Simulation summary

crystal, space group, case, method, result
Fe₃Pt(0001) slab, P6₃/mmc, 10.6 Å thick film, GGA-PBEsol, E_surf 2.19 J m-2
ordered CsCl₀.₇₅Br₀.₂₅, Cmmm, "S-on-Cl substitution (SCl) (site 2 of 2), 1/12 substitution", WC, net spin magnetic moment per cell 1 μB; largest on-site spin moment 0.943 μB
barium uranate, Pbcm, "neutral O monovacancy (VO) (site 2 of 3), 24-atom supercell", PBEsol+U, net spin magnetic moment per cell 2 μB; largest on-site spin moment 0.775 μB
Ag2ZnSiO4, Pc, "As substituting for O (site 1 of 4), 1 in 16", r²SCAN, length of lattice vector a 5.761 Å; lattice parameter b 5.384 Å; length of lattice vector c 8.587 Å; mean separation between the doped site and its nearest neighbour (NN) 2.354 Å; relative change in mean atomic volume 3.200 %